Compound, Space group, Theory, Energy of formation [eV per atom]
MnHf2Ba3O9, P-3m1, rMS-RPBEl, -2.89